Computed values

Sn8PdCa4 [Pmm2, no. 25]
functional: DFT-r2SCAN
spectral reflectance R(λ) at 450 nm: 52 %
spectral reflectance R(λ) at 550 nm: 61 %
spectral reflectance R(λ) at 633 nm: 69 %
spectral reflectance R(λ) at 650 nm: 71 %

Ti2Zn5Al [Pbam]
functional: DFT-r2SCAN
spectral reflectance R(λ) at 450 nm: 40 %
spectral reflectance R(λ) at 550 nm: 48 %
spectral reflectance R(λ) at 633 nm: 48 %
spectral reflectance R(λ) at 650 nm: 48 %

BiIn4Au3Ba2 [P-4m2, no. 115]
functional: DFT-r2SCAN
spectral reflectance R(λ) at 450 nm: 54 %
spectral reflectance R(λ) at 550 nm: 56 %
spectral reflectance R(λ) at 633 nm: 58 %
spectral reflectance R(λ) at 650 nm: 58 %

Au2HfSc [P4/mmm, no. 123]
functional: DFT-r2SCAN
spectral reflectance R(λ) at 450 nm: 30 %
spectral reflectance R(λ) at 550 nm: 38 %
spectral reflectance R(λ) at 633 nm: 49 %
spectral reflectance R(λ) at 650 nm: 50 %

Ga2Co3Mg [P4/mmm, no. 123]
functional: DFT-r2SCAN
spectral reflectance R(λ) at 450 nm: 48 %
spectral reflectance R(λ) at 550 nm: 52 %
spectral reflectance R(λ) at 633 nm: 53 %
spectral reflectance R(λ) at 650 nm: 54 %

Mo13W3 [Amm2, no. 38]
functional: DFT-r2SCAN
spectral reflectance R(λ) at 450 nm: 60 %
spectral reflectance R(λ) at 550 nm: 59 %
spectral reflectance R(λ) at 633 nm: 59 %
spectral reflectance R(λ) at 650 nm: 59 %

In2Sc [Cmmm, no. 65]
functional: DFT-r2SCAN
spectral reflectance R(λ) at 450 nm: 59 %
spectral reflectance R(λ) at 550 nm: 59 %
spectral reflectance R(λ) at 633 nm: 62 %
spectral reflectance R(λ) at 650 nm: 62 %

TaMo [Cmmm]
functional: DFT-r2SCAN
spectral reflectance R(λ) at 450 nm: 60 %
spectral reflectance R(λ) at 550 nm: 59 %
spectral reflectance R(λ) at 633 nm: 59 %
spectral reflectance R(λ) at 650 nm: 60 %